With DFT (r2SCAN), we obtain for the (001) surface plane of Hf3AlN [Cmcm, orthorhombic] (Hf-terminated, with N beneath) a work function of 3.60 eV. Calculations on the (310) surface of Sc5Sb4Te [I4/m] (ending in Sc5Sb4Te over Sc5Sb4Te) with r²SCAN+rVV10 yield a work function of 3.95 eV. With DFT (r2SCAN), we obtain for the (001) surface plane of CeCo2Si2 [I4/mmm, tetragonal] (Ce-terminated, with Si beneath) a work function of 2.36 eV. Calculations on the (11-20) surface plane of Rh3ZnIn3 [R-3m, rhombohedral] (Rh2In2-terminated, with RhZnIn beneath) with DFT (r2SCAN) yield a work function of 4.53 eV. With DFT (r2SCAN), we obtain for the (101) surface of YPd2B2C [I4/mmm] (ending in Y over Pd) a work function of 2.75 eV. Calculations on the (110) surface plane of RhIn2 [P4/mmm, tetragonal] (Rh-terminated, with 2 In beneath) with DFT (r2SCAN) yield a work function of 4.37 eV. With DFT (r2SCAN), we obtain for the (100) surface of EuPdH3 [Pm-3m] (ending in half a plane of PdH2 over EuH) a work function of 4.45 eV. Calculations on the (100) surface plane of MgAg2Ga [Fm-3m, cubic] (terminated by 2 Ag, with MgGa beneath) with DFT (r2SCAN) yield a work function of 4.13 eV. Calculations on the (010) surface plane of ScPdGa2 [Cmcm, orthorhombic] (Sc-terminated, with 2 Ga beneath) with DFT (r2SCAN) yield a work function of 3.76 eV. With DFT (r2SCAN), we obtain for the (001) surface of CuGa2S4 [P-42m] (ending in 2 S over 2 Ga) a work function of 6.39 eV. With DFT (r2SCAN), we obtain for the (100) surface plane of Sr2PdCuGa4 [Amm2, orthorhombic] (terminated by a half layer of Ga, with SrPd beneath) a work function of 3.52 eV. Calculations on the (110) surface plane of Sc4Ir7Si6 [Im-3m, cubic] (Sc2IrSi2-terminated, with 2 Ir beneath) with DFT (r2SCAN) yield a work function of 3.66 eV. Calculations on the (10-10) surface plane of LaMg4Cu [P-62m, hexagonal] (Cu-terminated, with Mg beneath) with DFT (r2SCAN) yield a work function of 3.41 eV. With DFT (r2SCAN), we obtain for the (10-11) surface plane of Pd6Te [R-3m, rhombohedral] (Te-terminated, with Pd beneath) a work function of 4.70 eV. Calculations on the (110) surface plane of Y2Sc4Al3C3 [C2/c, monoclinic] (Al-terminated, with Y, C, Y, Al, Y, C, Sc, Sc and C beneath) with DFT (r2SCAN) yield a work function of 3.09 eV. With DFT (r2SCAN), we obtain for the (001) surface plane of thulium nickel borocarbide [I4/mmm, tetragonal] (B-terminated, with 2 Ni beneath) a work function of 5.60 eV.